compound, space group, case, method, remark, result
amorphous SiO2 with 4.1 OH per 100 Å² of surface, -, "reaction O-H* + B2H6 → O-BH2* + BH3* + H2 (with further changes of bonds), surface cell area 1.45 nm²", r²SCAN+rVV10, not checked against measurements; one patch of a glass that a learned potential made; the slab has a lower form, "reaction energy (from the separated reactants to the separated products, with the surface annealed) -0.09 eV"
a-InGaZnO4 cooled at a rate of 3 × 10¹² K/s, -, "O atom (bonded to 2 In and 1 Zn at 1.88 to 2.05 Å), defect-free, melt-quenched sample 4", r²SCAN with semicore states, such values missed their lab check; a learned potential made the glass, quadrupole coupling C_Q of ¹⁷O 5.12 MHz
HfO2, Pca21, vanadium-on-hafnium substitution, DD-RSH-CAM, this method missed its lab check, highest stable charge 1 e
diamond cubic Si, Fd-3m, "interstitial Nb, charge +1, spin 1, about C3v symmetry, nucleus: Si with 4 Si at 2.33 to 2.46 Å and 1 Nb at 2.44 Å, 2.44 Å from the atom with the most spin", DD-PBE0 on HSE06 geometries, sensitive to the k-mesh, net spin on the atom (in its Voronoi cell) 0.041 electrons
clean molybdenum (110) surface, -, "reaction Mo(cht)(CO)3 → Mo(cht)(CO)2* + CO* (Mo(cht)(CO)3 = tricarbonyl(cycloheptatriene)molybdenum) at a full inhibitor layer of 3-hexyne (bound by hexyne → C6H9* + ½ H2; 3.3 per nm²), surface cell area 1.54 nm², p = 10 Pa", transition-state theory on rev-vdW-DF2//r²SCAN+rVV10, not checked against measurements; a spectator ligand has slipped on or left its metal; an unconfirmed saddle; with estimated vibrations, "log10 of the net rate per site in s⁻¹, ignoring competing reactions (150 °C) -25.6; log10 of the net rate per site in s⁻¹, ignoring competing reactions (250 °C) -21.6; log10 of the net rate per site in s⁻¹, ignoring competing reactions (350 °C) -18.8"
Ru, P63/mmc, "self-supporting film (orientation (0001), thickness 1.07 nm), 5 atomic planes, ordered array of 7.9 Cl adatoms per nm² on the upper surface, at 300 K, current flow in the [11-20] direction, resolved by projecting onto atom-centered spheres", DFT (r2SCAN), the adsorbed atoms are so close that they probably repel and overlap, share of the ballistic conductance (on the adsorbed Cl) 1.7 %; share of the ballistic conductance (layer 1 from the top) 23.8 %; share of the ballistic conductance (layer 2 from the top) 14.8 %; share of the ballistic conductance (layer 3 from the top) 16.4 %; share of the ballistic conductance (layer 4 from the top) 18.4 %; share of the ballistic conductance (layer 5 from the top) 24.9 %